Computed values

According to scalar-relativistic r2SCAN, the He–Cs pair (neutral atoms, isolated) (lowest electronic state found, spin-unrestricted) has a ⟨S^2⟩ at 0.35 Å separation of 0.75, a ⟨S^2⟩ at 0.4 Å separation of 0.75, a ⟨S^2⟩ at 0.45 Å separation of 0.75, a ⟨S^2⟩ at 0.5 Å separation of 0.75, a ⟨S^2⟩ at 0.6 Å separation of 0.75 and a ⟨S^2⟩ at 0.7 Å separation of 0.76. At the optB88-vdW//r2SCAN+rVV10 level, the reaction Ru(tmm)(CO)3 → Ru(tmm)(CO)2* + CO (Ru(tmm)(CO)3 = tricarbonyl(trimethylenemethane)ruthenium) at a full inhibitor layer of butylamine (bound by BuNH2 → C4H11N*; 1.7 per nm²), less one molecule per cell, on NH$_{2}$/NH-terminated amorphous Si$_{3}$N$_{4}$ (4.3 NH$_{2}$/nm², 4.3 NH/nm²) (1.16 nm² cell) (remark: not checked against measurements; a lower path may exist; an unconfirmed saddle; its edge-sharing tetrahedra may be unusually reactive; one patch of a glass that a learned potential made; other bonds change too; the slab has a lower form; the top may be a constrained point on the way into the layer) shows an E$_{TS}$ relative to the separated reactants of 0.61 eV, a reaction barrier from the adsorbed state of 1.51 eV and a shift of the transition-state energy by the inhibitor, inhibited less uninhibited surface, each at its best site of -0.10 eV. At the PBE0-D3(BJ) level, the gas-phase reaction Nb(O)H3 → Nb(O)H2 + H shows a d(Nb-H) to the leaving ligand in the reactant of 1.772 Å, a total Wiberg-Mayer bond order to the leaving ligand of 0.89, a relaxed bond stiffness (inverse compliance) of the bond being cleaved of 191 N/m, a Σq_Bader over the atoms of the leaving ligand, reactant state of -0.45 e and an electronic bond dissociation energy without fragment relaxation of 292 kJ mol⁻¹. According to RPBE//rev-vdW-DF2, the loss of one H atom from adsorbed CH$_{4}$ to the Rh(111) surface, leaving CH$_{3}$* and H*, at a CH precoverage of 4.0 per nm² (1.01 nm² cell) (remark: not checked against measurements) has an energy of reaction with all species adsorbed separately of 0.43 eV. At the r2SCAN-D4/SMD//B3LYP-D4 level, the aqueous oxidation of the Si-Si bond of SiH(GeH3)(SiH3)-SiH3 (a cluster model of SiGe) by peracetic acid (3 further explicit waters, etchant at 1 mol/L, one-step oxidation) (remark: this method missed its lab check) shows a Gibbs free energy barrier at 25 °C (largest rise from the reactants or any preceding minimum) of 73.5 kJ mol⁻¹ and a common logarithm of the transition-state theory (TST) rate per bond per second in 1 molar etchant at 25 °C of -0.1. At the ωB97M-V//PBE0-D3(BJ) level, the gas-phase reaction HfCl3(NHiPr) → HfHCl3 + HN=CMe2 (remark: not checked against measurements) shows a reaction enthalpy at 298 K of 208.7 kJ mol⁻¹, a reaction Gibbs free energy at 298 K and 1 bar of 157 kJ mol⁻¹, a reaction Gibbs free energy at 500 K and 1 bar of 119 kJ mol⁻¹ and a reaction Gibbs free energy at 700 K and 1 bar of 82 kJ mol⁻¹. According to detailed balance with unit sticking on optB88-vdW//rev-vdW-DF2, SiCl$_{2}$I$_{2}$ adsorbed at the Si-terminated (011) face of MnP-structured RhSi, with axes b < a < c (remark: the same calculation in rev-vdW-DF2 missed its lab check on binding energies) has a log10 of the desorption rate constant in s⁻¹ at 200 °C of 7.4, a log10 of the desorption rate constant in s⁻¹ at 300 °C of 9.0 and a log10 of the desorption rate constant in s⁻¹ at 400 °C of 10.1. According to r²SCAN, LiNbO3 (R3c) (LiNbO3-type structure, in shear on (0001) along [-1100], other stresses relaxed) has a length of the most stretched Li–O bond at 0% shear strain of 2.049 Å, a length of the most stretched Li–O bond at 1.4% shear strain of 2.063 Å, a length of the most stretched Li–O bond at 3.5% shear strain of 2.083 Å, a length of the most stretched Li–O bond at 7% shear strain of 2.131 Å, a length of the most stretched Li–O bond at 10.5% shear strain of 2.191 Å and a length of the most stretched Li–O bond at 14% shear strain of 2.261 Å. At the GGA-PBEsol level, Pd at the Σ13 (320)[001] symmetric tilt grain boundary in fcc Cu (one solute atom per 0.69 nm²) (remark: only its sign in r2SCAN was checked against measurements) shows a ΔW$_{sep}$ per solute atom (Rice-Wang), as-cleaved solute site, negative for embrittlement of 0.37 eV. According to rev-vdW-DF2, Al(C2H5)Cl2* → AlCl2* + C2H5* on Al-terminated θ-CuAl2(001) has a r(Al···C) of the scissile bond in the transition structure of 2.70 Å, a magnitude of the imaginary vibrational wavenumber at the saddle point, slab kept rigid of 101 cm-1, a total net Bader charge of the adsorbed species in the TS geometry of -0.74 e and a ZPVE correction to the forward barrier height of -0.02 eV. According to RPBE + defect scattering theory, Si$_{Al}$ in Al3 Ru2 (I4/mmm) (the 4e Al site) (remark: not checked against measurements) has an isotropic average of the dilute-limit defect resistivity per at.% of 5.01 μΩ cm per at.%. According to HSE, S$_{N}$ in w-AlN (in its lowest form at each charge) (remark: not checked against measurements) has a thermodynamic transition level ε(+1/0) relative to the valence band maximum at a hydrostatic volumetric strain of -1.5% of 5.330 eV, a thermodynamic transition level ε(+1/0) relative to the valence band maximum at a hydrostatic volumetric strain of +1.5% of 5.236 eV, a (+1/0) charge transition level above the VBM at -2% biaxial strain in the (001) plane of 5.445 eV, a (+1/0) charge transition level above the VBM at +2% biaxial strain in the (001) plane of 5.084 eV, a (+1/0) charge transition level above the VBM at -1% strain under uniaxial stress along [100], most favorable defect orientation of 5.310 eV and a (+1/0) charge transition level above the VBM at +1% strain under uniaxial stress along [100], most favorable defect orientation of 5.244 eV. According to optB88-vdW//rev-vdW-DF2, adsorbed CH$_{3}$C(CH$_{2}$)NC on Ni/Si-terminated NiSi(111) (remark: the same calculation in rev-vdW-DF2 missed its lab check; the surface itself rearranges) has a formation energy E$_{f}$ with respect to gaseous CH$_{4}$, NH$_{3}$ and H$_{2}$ of 3.99 eV. At the CCSD(T)//ωB97X-D3(BJ) level, the gas-phase dissociation GeH3(NMe2) → GeH3 + NMe2 (remark: not checked against measurements) shows a bond strength (BDE, 0 K) of 3.09 eV. At the r2SCAN+rVV10//rev-vdW-DF2 level, Ru(EtCp)(dmpd) adsorbed on Ru(10-11) (dmpd: 2,4-dimethylpentadienyl) (remark: the same calculation in rev-vdW-DF2 missed its lab check on binding energies) shows a ΔG of adsorption at 200 °C and a pressure of 10 Pa, harmonic adsorbate model of -0.99 eV, a ΔG of adsorption at 300 °C and a pressure of 10 Pa, harmonic adsorbate model of -0.70 eV and a ΔG of adsorption at 400 °C and a pressure of 10 Pa, harmonic adsorbate model of -0.41 eV. At the r2SCAN+rVV10 level, the reaction SiH3Cl(g) → SiH2Cl* + H* (dissociative adsorption) at the two atoms of one dimer (bare Ge and bare Ge) on otherwise hydrogen-terminated Ge(001) 2x1 surface (2.56 nm² cell) (remark: this method missed its lab check on barriers) shows an energy barrier measured from the adsorbed state of 0.40 eV, an E$_{TS}$ relative to separated reactants of 0.00 eV, a reverse activation energy of 1.76 eV and an overall activation energy, largest rise from any state to a later one of 0.40 eV. At the GGA-PBEsol level, interstitial F (F$_{i}$) diffusion in C (Fd-3m) (path: the lowest for long-range travel, charge +1) (remark: a change of spin could lower the barrier) shows a migration barrier of 3.40 eV. At the RPBE on r2SCAN geometries level, one impact of a neutral 15 eV Ar atom on adsorbate-free monoclinic HfO$_{2}$(-111) (incident along the normal, aimed at a point 0.1 Å from the middle of the widest gap between the top atoms, on a line that passes 0.30 Å from O 2.0 Å below the top and 1.78 Å from Hf 1.5 Å below the top, slab at 0 K, at the moment of the greatest force on the projectile) (remark: not checked against measurements; one trajectory, not a mean) shows a PE vs. resting slab + distant projectile of 11.24 eV. According to r2SCAN ΔSCF, the P$_{Si}$–V$_{Si}$ center in 4H-SiC (4H polytype, charge -3, on the Si site with 4 C at 1.88 to 1.89 Å and the Si site with 4 C at 1.89 to 1.90 Å, atom: C with 1 P at 1.69 Å and 2 Si at 1.81 Å, 1.7 Å from the defect) (remark: such values missed their lab check) has a C 1s XPS chemical shift vs. the equivalent site in the defect-free crystal of -2.09 eV, a ΔE$_{B}$(C 1s) relative to the perfect-crystal C site average of -2.11 eV, an initial-state term of ΔE$_{B}$(C 1s) (defective minus perfect crystal, same site) of -1.96 eV and a final-state contribution to the C 1s core-level shift relative to the same site in the perfect crystal of -0.13 eV. At the LAK on r2SCAN geometries level, an O atom (bonded to 3 Ga and 1 Zn; to 2 Ga and 1 Zn without the defect; 2.48 Å from the defect) at interstitial H (charge -1; as H on metal; nearest metals Ga at 1.7 Å, In at 2.0 Å, In at 2.7 Å, Ga at 3.1 Å and Ga at 3.1 Å) in a-InGaZnO$_{4}$ (cooling rate 270 K/ps) (remark: such values missed their lab check; a learned potential made the glass; usually not the lowest form at this charge; the sign means little, as η is near 1) shows a ¹⁷O C_Q of 3.44 MHz. According to PBEsol ΔSCF on r2SCAN+rVV10 geometries, an N atom (bonded to 2 C and Hf, and to Mg of the surface; N-C 1.46 Å, N-Hf 2.07 Å, N-surface Mg 2.42 Å) of intact adsorbed Hf(NMe2)4 on clean (100) surface of MgO (coverage 0.71 per nm²) (remark: its lab check passed, but had no case like this) has a N 1s core-level binding energy (CLBE, from the surface's pre-adsorption vacuum level, aligned to one measured peak) of 402.94 eV. At the r²SCAN level, a Zn atom (bonded to 4 O; 3.23 Å from the defect) at interstitial H (charge -1; as H on metal; nearest metals Zn at 1.7 Å, Ga at 1.7 Å, Zn at 3.1 Å, Ga at 3.2 Å and Zn at 3.2 Å) in amorphous ternary oxide containing gallium and zinc in a mole ratio of 5 to 1 (remark: such values missed their lab check; a learned potential made the glass; usually not the lowest form at this charge; includes a lasting rearrangement of the glass) shows a ⁶⁷Zn C_Q of -12.9 MHz and a quadrupolar asymmetry of 0.49. At the transition-state theory on r2SCAN+rVV10 level, bis(tert-butylimido)bis(dimethylamido)molybdenum adsorbed on a full inhibitor layer of trimethoxy(propyl)silane (bound by Si(nPr)(OMe)3 + H* → SiC5H13O2* + CH4O; 2.8 per nm²), less one molecule per cell, on amorphous SiO2 with 4.1 OH per nm² (1.45 nm² cell, gas at 10 Pa) (remark: not checked against measurements; one patch of a glass that a learned potential made; the slab has a lower form; with estimated vibrations) shows a log₁₀ of the equilibrium fractional surface coverage of the undissociated molecule at 250 °C, reactions excluded of -7.3. According to rev-vdW-DF2, dissociation of adsorbed HCO into CH* and O* on Si-terminated CoSi$_{2}$(111) (remark: not checked against measurements) has an energy of reaction with all species adsorbed separately of 0.34 eV. According to r2SCAN+rVV10, the reaction Si-O + HCl → Si-Cl + H-O of one molecule with one Si-O bond in OSG network (SiCOH) of composition Si$_{27}$C$_{18}$O$_{45}$H$_{54}$ with 1.5 silicon atoms per CH3 group (at one 1.65 Å bond picked for a low transition state, with the attacked Si bonded to 3 O and 1 C, and the leaving O to 2 Si at an angle of 127° to the bond, at the transition state) (remark: the glass is a bond-switching model) has a distance between the attacked Si and the leaving O of 1.97 Å, a d(Si–Cl) between the attacked atom and the Cl from the molecule of 2.35 Å, a Cl–H distance (Cl from the molecule, H the transferred atom) of 2.04 Å and a distance d(O–H) between the leaving and transferred atoms of 0.99 Å. According to LAK ΔSCF on r2SCAN geometries, a Hf atom (bonded to 7 O at 2.02 to 2.22 Å; 3.3 Å into the monoclinic HfO2(010) from the electrode's outer plane) in a stack of monoclinic HfO2(010) between W(110) electrodes with 5.6 more O per nm² (remark: atoms' shifts narrowly missed their lab check; one small model of the interface; the shift's zero is unsure by a few tenths of an eV; the frozen core made Hf's shifts 21% too large in test molecules) has a Hf 4f BE shift (reference: mean peak position in monoclinic HfO$_{2}$(010), 3–5.5 Å from the metal) of -0.35 eV. According to r2SCAN+rVV10, In-substituted wurtzite AlN (50% cation-site substitution) (stress-free, one quasi-random Al24In24N48 cell, single domain) (remark: this method missed its lab check) has a piezoelectric charge constant d33 of 6.4 pm/V, a piezoelectric charge constant d31 of -3.0 pm/V, a piezoelectric charge constant d15 of -5.3 pm/V and a thin-film piezoelectric coefficient d33,f along c, substrate-clamped of 4.40 pm/V. At the PBEsol + Boltzmann transport with a constant mean free path level, L21 Rh$_{2}$CuSn (r2SCAN structure) (remark: not checked against measurements) shows a [ρ(B) − ρ(0)]/ρ(0) (orbital, B ⊥ J, mean of three axes, Bλ = 100 T nm) of 0.43 %, a [ρ(B) − ρ(0)]/ρ(0) (orbital, B ⊥ J, mean of three axes, Bλ = 1000 T nm) of 16 %, a longitudinal orbital MR (three-axis average, field × mean free path = 100 T nm) of 0.069 % and a longitudinal orbital MR (three-axis average, field × mean free path = 1000 T nm) of 1.7 %. At the ωB97M-V/SMD//B3LYP-D4 with 12 explicit outer waters level, aqueous [MoOF6]²⁻ (pentagonal bipyramidal, singlet) shows a total intrinsic atomic orbital (IAO) charge on the outer waters of -0.34 e. At the r2SCAN+rVV10 level, Y in place of Zr paired with a vacancy of O at the 180° domain wall on (010) in polar orthorhombic (Pca21) ZrO2 (with the tetragonal pattern reversed and the polar layers in register, which is locally Pbca, charge +1, defect at (0, 0, 0) and (0.25, -0.25, -0.25) of the non-polar parent's cell, 3-fold O site, one defect per 54 Å² of wall) (remark: the defect changes its form as the wall passes) shows a shortest bond distance around Y at the energetically preferred domain-wall site of 2.24 Å, an AIM charge of Y (Bader partitioning) at its optimal site at the domain wall of 2.27 e, a d$_{min}$(Y) in the preferred domain of 2.24 Å and a Bader charge of Y in its preferred domain of 2.27 e. According to PBEsol ΔSCF on HSE06 geometries, an O atom (bonded to 2 Si at 1.63 to 1.64 Å with an angle of 124°; 1.7 Å into the amorphous SiO2 from the SiO2/HfO2 interface nearest the channel's lower face) in a stack of HfO2/SiO2 on Si(001) (remark: atoms' shifts narrowly missed their lab check; one small model of the interface) has an O 1s binding energy minus its mean inside the amorphous SiO$_{2}$ on the top side of the channel of 0.26 eV, a ΔE$_{init}$(O 1s) relative to the mean binding energy inside the a-SiO$_{2}$ on the channel's upper face of 0.35 eV and an O 1s CLS, final-state part (ref. mean line inside a-SiO$_{2}$ on top channel face) of -0.09 eV. According to rev-vdW-DF2 with HSE06 band edges, Sn$_{As}$ in zincblende AlAs (with the pure elements as reservoirs) (remark: not checked against measurements) has an energy of defect formation with the Fermi level at the gap centre of 2.51 eV and a favored charge state for the Fermi level at the gap center of -1 e.